First-principles data

| formula | symmetry | theory | result |
|---|---|---|---|
| potassium tin bromide KSnBr₃ | #63 | PET-OMAD-S (machine-learned potential) | Voigt–Reuss–Hill shear modulus 6.85 GPa; Hill-averaged Young's modulus 18.32 GPa; Poisson's ratio (Voigt–Reuss–Hill average) 0.338; longitudinal wave velocity of the polycrystalline aggregate 2.638 km s⁻¹; transverse acoustic velocity vT in polycrystalline form 1.306 km s⁻¹; Debye temperature (elastic) 136.2 K |
| hafnium zirconium tin sulfide Hf₂ZrSnS₈ | #6 | PET-OMAD-S+D3(BJ) (machine-learned potential) | Voigt–Reuss–Hill shear modulus 29.65 GPa; Hill-averaged Young's modulus 73.21 GPa; Poisson's ratio (Voigt–Reuss–Hill average) 0.235 |
| Ge₅Si₇ | #25 | GFN1-xTB (tight binding) | Voigt–Reuss–Hill shear modulus 40.39 GPa; Hill-averaged Young's modulus 103.4 GPa; Poisson's ratio (Voigt–Reuss–Hill average) 0.280; empirical-model Hv 6.099 GPa |
| Cs2RuCl4Br2 | I4/mmm | MACE-MPA-0 (machine-learned potential) | Voigt–Reuss–Hill shear modulus 4.24 GPa; Hill-averaged Young's modulus 10.90 GPa; C11 16.21 GPa; C12 5.54 GPa; C13 5.17 GPa; C33 12.35 GPa |
| Au-Ag compound Au₄Ag₅ | #139 | EAM (force field) | Voigt–Reuss–Hill shear modulus 32.65 GPa; Hill-averaged Young's modulus 89.92 GPa; C11 173.0 GPa; C12 77.67 GPa; C13 111.4 GPa; C33 150.0 GPa |
| Fe-Ni compound Fe₂Ni₅ | #12 | EAM (force field) | Voigt–Reuss–Hill shear modulus 124.9 GPa; Hill-averaged Young's modulus 321.1 GPa; Poisson's ratio (Voigt–Reuss–Hill average) 0.286; longitudinal wave velocity of the polycrystalline aggregate 6.755 km s⁻¹; transverse acoustic velocity vT in polycrystalline form 3.700 km s⁻¹; Debye temperature (elastic) 560.2 K |
| Pt-Cu compound Pt₇Cu₅ | #99 | EAM (force field) | Voigt–Reuss–Hill shear modulus 58.28 GPa; Hill-averaged Young's modulus 159.5 GPa; C11 294.2 GPa; C12 148.9 GPa; C13 180.1 GPa; C33 220.2 GPa |
| Fe-Co-Pt compound Fe₂Co₅Pt | #160 | PET-OMat-S (machine-learned potential) | Voigt–Reuss–Hill shear modulus 55.50 GPa; Hill-averaged Young's modulus 151.3 GPa; C11 299.8 GPa; C12 125.2 GPa; C13 121.9 GPa; C33 319.8 GPa |
| scandium bismuth selenide Sc₆BiSe₃ | #11 | PET-OMat-S (machine-learned potential) | Voigt–Reuss–Hill shear modulus 27.76 GPa; Hill-averaged Young's modulus 72.93 GPa; Poisson's ratio (Voigt–Reuss–Hill average) 0.314; longitudinal wave velocity of the polycrystalline aggregate 4.441 km s⁻¹; transverse acoustic velocity vT in polycrystalline form 2.314 km s⁻¹; Debye temperature (elastic) 271.4 K |
| strontium gallium sulfide SrGa₂S₄ | #97 | PET-OMat-S (machine-learned potential) | Voigt–Reuss–Hill shear modulus 20.63 GPa; Hill-averaged Young's modulus 51.75 GPa; C11 53.20 GPa; C12 23.74 GPa; C13 16.29 GPa; C33 106.3 GPa |
| Mn-Fe-Co compound Mn₂Fe₃Co₂ | #12 | MACE-MPA-0 (machine-learned potential) | Voigt–Reuss–Hill shear modulus 74.58 GPa; Hill-averaged Young's modulus 191.1 GPa; Poisson's ratio (Voigt–Reuss–Hill average) 0.281; longitudinal wave velocity of the polycrystalline aggregate 5.457 km s⁻¹; transverse acoustic velocity vT in polycrystalline form 3.012 km s⁻¹; Debye temperature (elastic) 443.9 K |
| Zr₂ScRhCu₂Al₃ | #38 | MACE-MPA-0 (machine-learned potential) | Voigt–Reuss–Hill shear modulus 47.18 GPa; Hill-averaged Young's modulus 122.7 GPa; maximum zone-centre vibrational frequency of the computational cell 296.7 cm⁻¹; Poisson's ratio (Voigt–Reuss–Hill average) 0.300; longitudinal wave velocity of the polycrystalline aggregate 5.343 km s⁻¹; transverse acoustic velocity vT in polycrystalline form 2.855 km s⁻¹ |